| Compound | Space group | System | Method | Remark | Result |
|---|---|---|---|---|---|
| bixbyite In2O3 | Ia-3 | Ir on In's site, on the In site with 6 O neighbours at a mean 2.18 Å, net spin 2 μB at charge +2 and 1 μB at charge +1 | HISS + one-dimensional multiphonon theory with HSE06 coupling | from an extrapolated curve; other routes probably dominate; such values missed their lab check badly, and real capture can be far faster | direct multiphonon capture cross-section at 300 K (electron capture at charge +2) 6.4e-18 cm² |
| vitreous Al2SiO5 | - | reaction Si-O + H2 → Si-H + H-O of one molecule with one Si-O bond, avg. over 3 typical bond sites | r2SCAN+rVV10 | barely checked against measurements; a learned potential made the glass; probably about 0.2 eV too low, to judge by coupled cluster on molecules; the search is unsure in glasses with a metal; at some sites the attacked bond doesn't fully break | transition-state energy (relative to the free gas and the empty glass) 2.71 eV; activation barrier (from the molecule's lowest state beside the bond) 2.66 eV |
| OH-terminated α-cristobalite SiO2(101) with 4.9 single Si-OH groups per nm² | - | band of the Hf-O stretch of O bonded to Ge and Hf (mixed with the skeletal bend at Ge bonded to four O; one mode per cell) at the reacting site after the step Ge-O-H* + Hf(NMe2)4 → Ge-O-Hf(NMe2)3* + HNMe2 (earlier: GeCl4 binds at O-H and loses Cl as HCl, then H2O replaces the grafted group's Cl with OH, releasing HCl (three times)), cell area 1.6 nm² | r2SCAN+rVV10 | the product may have lower forms | mean length of the stretching bonds 2.036 Å; Cartesian force constant between the bond's two atoms (along the bond) 12.5 eV/Å² |
| amorphous In-Ga-Zn-O (In:Ga:Zn = 4:1:1) | - | O atom (bonded to 4 In; 3.49 Å from the defect) at interstitial H (charge -1; as a hydroxyl; nearest metals Zn at 2.5 Å, In at 2.5 Å, In at 2.7 Å, In at 2.8 Å and In at 3.0 Å) | r2SCAN meta-GGA | such values missed their lab check; a learned potential made the glass; metals trap two of the electrons, and in HSE06 such forms are almost never as stable as charge +1; includes a lasting rearrangement of the glass | quadrupole coupling C_Q of ¹⁷O 2.96 MHz; field-gradient asymmetry η 0.08 |
| bare WC(0001), ending in W | - | ordered monolayer of the amine C8H19N (R-NH2 → RNH2*, R = octyl), coverage 5.47 molecules nm⁻², 2 per surface cell | optB88-vdW on rev-vdW-DF2 geometries | this kind of calculation missed its lab check; such changes were mostly too negative; noisy by about 0.05 eV | change in work function on coating -3.06 eV |
| gaseous ScCl2(OtBu) | - | name: (tert-butoxo)dichloroscandium | B2GP-PLYP-D3(BJ)//ωB97X-D3(BJ) | not checked against measurements | vertical ionization energy 10.56 eV; adiabatic ionization energy 9.65 eV; vertical electron affinity 0.89 eV; adiabatic electron affinity 1.12 eV; anion vertical detachment energy 1.37 eV |
| initially bare monoclinic ZrO2(-111), then modified (O replaced by 2 F: 0.8 per nm²) | - | recoil ejection of F from the surface, kick along the outward normal to the F atom, which has 2 F-Zr bonds to the surface and lies 0.18 Å below the highest atom, 1.33 nm² cell at 0 K | r2SCAN meta-GGA | not checked against measurements | frozen-atom removal energy (to take neutral F far away with every atom frozen) 7.21 eV |
| gaseous InCl(NMe2) | - | name: chloro(dimethylamido)indium | binary-encounter-Bethe (BEB) theory on G0W0 levels//ωB97X-D3(BJ) | not checked against measurements | electron energy at the peak of the ionization cross section 70 eV |
| quartz-type GeO2 | - | (F_O–F_O) defect complex, charge -1, spin 1/2, about C1 symmetry, nucleus: O with 2 Ge at 1.72 to 1.82 Å, 1.82 Å from the atom with the most spin, the lower in isotropic coupling's size of 2 such | r2SCAN on HSE06 geometries | this charge is never the stable one; in a test radical the isotropic part was over 25% off the all-electron value | isotropic ¹⁷O hyperfine coupling a -84.8 MHz; axial ¹⁷O hyperfine coupling b (A∥ = a + 2b) -8.66 MHz |
| bare Ru(0001) surface | - | surface Ru atom (bonded to 9 Ru, and to 2 C of the adsorbate; level with the adsorbate-free surface's top heavy atom; one of 3 alike) beside intact adsorbed NiCp2, adsorbed at a surface density of 0.99 × 10¹⁴ per cm² | r2SCAN ΔSCF on r2SCAN+rVV10 geometries | its lab check passed, but had no case like this; partly dissociated, with a bond stretched by over 18% | core-level Ru 3d5/2 binding energy (from the Fermi level, calibrated to one measured line) 279.69 eV; core-level Ru 3d5/2 binding-energy shift (relative to the substrate's own line) -0.30 eV; initial-state part of the Ru 3d5/2 shift (relative to the substrate's own line) -0.27 eV; final-state (screening) part of the Ru 3d5/2 shift (relative to the substrate's own line) -0.03 eV |
| substitutional Cl on the O site in amorphous Ga-Zn-O (Ga:Zn = 1:1) | - | O site, originally CN = 3 with r(O–Ga) = 1.85, 1.89 Å and r(O–Zn) = 1.97 Å, E_C − E_F = 0, w.r.t. ½Cl2 and ½O2 | DD-PBE0 | a learned potential made the glass; not checked against measurements; one site in one model; includes a lasting rearrangement of the glass | formation energy (charge -1) 2.53 eV |
| aqueous equilibrium [Co(C10H12N2O8)(H2O)]²⁻ ⇌ [Co(C10H12N2O8)(OH)]³⁻ + H⁺ | - | ligand, in any protonation state: ethylenediaminetetraacetate | ωB97M-V/C-PCM//B3LYP-D4 with no outer waters and a literature proton hydration energy | the same calculation in ωB97M-V/SMD missed its lab check | pKa at 25 °C 20.6 |
| a 3-atom Sn cluster on Pt(111) | - | lowest form found, unreacted with the surface | RPBE | the same calculation in r2SCAN+rVV10 missed its lab check | binding energy per atom against isolated adatoms (positive if bound) -0.19 eV; energy to detach one atom as an isolated adatom -0.34 eV; binding energy per atom against free atoms (positive if bound) 4.32 eV |
| vitreous Ta2O5 | - | one Ne atom, at one cell's bottleneck, in a ring of 5 Ta and 5 O atoms, centred 1.49 Å from the nearest atom of the undisturbed glass, closest contact Ne to O 2.24 Å, at the transition state | r2SCAN+rVV10 | a learned potential made the glass; bonds of the glass change; the barrier is only a lower bound for its path; the top is approximate, as no saddle converged | harmonic wavenumber of the guest with the glass held still (highest mode) 370 cm-1; harmonic wavenumber of the guest with the glass held still (2nd highest mode) 280 cm-1 |
| Hf on Si's site near the interface of pseudomorphic Si0.75Ge0.25 on Si(001) | - | 2.0 Å into the Si from interface 1, at a site bonded to 4 Si | r2SCAN meta-GGA | one site in one model; one charge is only metastable; includes a wider rearrangement of the stack | transition level above valence band of Si0.75Ge0.25 (+2/0) -0.39 eV |
| the reaction Al(iPr-amd)(CH3)* → Al(iPr-amd)* + CH3* on Al-terminated NiAl(100) | - | iPr-amd: N,N'-diisopropylacetamidinate | harmonic transition-state theory on r2SCAN+rVV10//rev-vdW-DF2 | the same calculation in rev-vdW-DF2 missed its lab check on barriers; a much lower path may exist | log10 of the forward rate constant in s⁻¹ (200 °C) 1.2; log10 of the forward rate constant in s⁻¹ (300 °C) 3.7; log10 of the forward rate constant in s⁻¹ (400 °C) 5.4; log10 of the backward rate constant in s⁻¹ (300 °C, per site at unit coverages) 2.9 |
| monoclinic HfO2 | P2_1/c, No. 14 | (Sn_Hf–C_O) defect complex, at the O site with 3 Hf neighbors (average distance 2.08 Å), spin moment 2 μB in the 0 charge state and 1 μB in the -1 charge state, with the -1 charge state in a metastable structure | HSE06 hybrid DFT | one charge is never the lowest (negative U); the spin is unsure; such values missed their lab check | relaxation energy (charge 0, from the geometry of charge -1) 1.03 eV; Huang Rhys factor (charge 0, from the geometry of charge -1) 27; effective phonon energy (charge 0, along the 0/-1 configuration coordinate) 32 meV; relaxation energy (charge -1, from the geometry of charge 0) 1.07 eV; Huang Rhys factor (charge -1, from the geometry of charge 0) 27; effective phonon energy (charge -1, along the 0/-1 configuration coordinate) 33 meV |
| rutile TiO2 | P4_2/mnm, No. 136 | Os_Ti, charge +1, spin 3/2, about D2h symmetry, nucleus: O with 3 Ti at 1.95 to 1.96 Å, 4.08 Å from the atom with the most spin, mean of 8 alike | DD-PBE0 on HSE06 geometries | - | isotropic ¹⁷O hyperfine coupling a -0.17 MHz; axial ¹⁷O hyperfine coupling b (A∥ = a + 2b) -0.24 MHz; quadrupole coupling eQVzz/h of ¹⁷O 1.42 MHz; net spin on the atom (in its Voronoi cell) 0.003 electrons |
| Zn_Hf near the a-HfO2/a-InGaZn4O7 interface | - | distance to interface 2 = 1.0 Å, in a-HfO2, O coordination number 7 | HSE06 hybrid DFT | one site in one model; a metastable level; includes a wider rearrangement of the stack; involves a charge at which the stack's own anions bond to each other; this method missed its lab check; includes rebonding | vertical level above valence band of amorphous InGaZn4O7 (charge +1 to 0) 2.96 eV; relaxation energy after the vertical transition (charge +1 to 0) 1.60 eV; mass-weighted displacement ΔQ between the charge states (+1/0) 10.9 amu^½ Å |
| β-SiC | - | (P_Si–B_C) defect complex, 3C polytype, charge +1, spin 1/2, about Cs symmetry, nucleus: C with 4 Si at 1.87 to 1.89 Å, 3.15 Å from the atom with the most spin, mean of 2 alike | DD-PBE0 on HSE06 geometries | probably depends on the cell's size | isotropic ¹³C hyperfine coupling a 1.70 MHz; axial ¹³C hyperfine coupling b (A∥ = a + 2b) 2.67 MHz; net spin on the atom (in its Voronoi cell) 0.022 electrons |
| formation of SiH3(NH2) and SiF(NH2)(SiH3)2 from HF and Si(NH2)(SiH3)2(NHSiH3) in aqueous solution | - | 1 M in pure H2O, no dissociation, no explicit solvent waters | ωB97M-V/C-PCM//B3LYP-D4 | checked against only a few measurements | Gibbs energy of reaction at 25 °C -76.7 kJ/mol |
| H/Si(100)-(2×1) with H-Si-Si-H dimers | - | etch step (*Si)2(*SiH)SiH + CF3(g) → (*Si)2(*SiH)Si• + CHF3(g) (CF3• taking H), 1.18 nm² surface cell | HSE06-D3(BJ)//r2SCAN+rVV10 | this method missed its lab check on barriers; semilocal DFT tends to lower or remove radicals' barriers | activation barrier (from the adsorbed state) 0.06 eV; transition-state energy (relative to the separated reactants) -0.08 eV; reverse barrier (from the adsorbed products) 1.34 eV; overall barrier (largest rise from any state to a later one, desorption included) 0.17 eV |
| diffusion of the pair of substitutional Ti and a vacancy on Si sites along the (211) twin boundary in C11b MoSi2 | - | - | DFT (PBEsol) | not checked against measurements | segregation energy from the same defect in bulk MoSi2 (negative if bound) -2.10 eV |
| rutile-type TiO2 with 1 substitutional Pb on the Ti sublattice and 2 interstitial H per 16-formula-unit cell | - | minimum-energy configuration among those examined, no residual stress, sp. gr. P1, rutile parent-cell axes (a ≤ b) | DFT (PBEsol) | the same calculation in r2SCAN+rVV10 missed its lab check; the rutile cell can't hold a distortion that may lower it; the cell is polar, so this may be a frozen ferroelectric's response; undoped rutile TiO2 comes out much too soft | soft-mode frequency along a 54 cm-1; soft-mode frequency along b 47 cm-1; soft-mode frequency along c 68 cm-1 |